Computed values

Calculations on hexagonal indium manganite (space group No. 185) with r2SCAN+U (remark: the magnetic order is undecided) yield a magnetic moment of 0.27 μB per atom.
With r2SCAN+rVV10, we obtain for NaMgBi (space group No. 129) a volume of 28.4 Å³ per atom.